reaction step c-C5H5* → CHCHCHCHCH* over Ir(100)
functional: rev-vdW-DF2
C···C distance in the TS, breaking bond: 1.98 Å
absolute value of the transition-state imaginary frequency, frozen slab: 437 cm⁻¹
total net Bader charge of the adsorbed species in the TS geometry: -0.31 e
zero-point energy correction to the forward activation energy: -0.06 eV